[r²SCAN] lead interstitial in amorphous SiO2, in charge state +1, mean value across supercells (remark: a learned potential made the glass): q_Bader(Pb) at the migration saddle = 0.85 e, net spin moment at the transition state of migration = 1 μ_B, d_min(Pb–X), X = any atom, migration saddle point = 2.52 Å, transition-state strain energy of the glass matrix for migration = 0.65 eV
[r²SCAN+rVV10] one Pb atom on free-standing graphene with a single C vacancy, where it lands: net atomic charge of Pb from Bader analysis = 0.79 e, Hirshfeld moment on Pb = 0.00 μ_B, total magnetisation = 0 μ_B, nearest-neighbor Pb–C distance = 2.25 Å
[rev-vdW-DF2] Pb single atom on defective free-standing 1H-TaS2 monolayer with one missing Ta atom, where the adatom comes to rest: net atomic charge of Pb from Bader analysis = 0.94 e, Hirshfeld moment on Pb = 0.00 μ_B, total magnetisation = 0 μ_B, nearest-neighbor Pb–S distance = 2.64 Å
[r²SCAN] W [Im-3m, #229], substitutional Pb on the W site at the maximum of the generalized stacking fault energy (GSFE) curve for 1/2[11-1] slip on the (112) plane: net atomic charge of Pb from Bader analysis, site nearest the fault plane = -0.28 e, distance between lead and its closest atom, for Pb on the site nearest the fault plane = 2.768 Å, Q_Bader(Pb), far from the fault = -0.26 e, nearest-neighbor distance of Pb far from the fault = 2.825 Å, relaxation volume far from the fault = 5.7 Å³